DFT results

formula; symmetry; case; functional; calculated minimum direct band gap [eV]; measured
corundum-type In2O3; R-3c; (0001) surface, 7.2 Å film; GGA-PBEsol; 1.602; bulk In2O3 (cubic, Ia-3): band gap = 2.8 eV